Formula; Space group; Theory; net magnetization [Bohr magnetons per atom]
Ag1 Lu1 Te2; P4̄2₁m; r2SCAN+rVV10; 0.00
Br1 I1 Nb1 Se2; Cm; r2SCAN+rVV10; 0.00
Ca1 Pd2 Sr1; Fm3̄m; r2SCAN meta-GGA; 0.00
Ca2ZnGe3; P63/mmc; r2SCAN meta-GGA; 0.00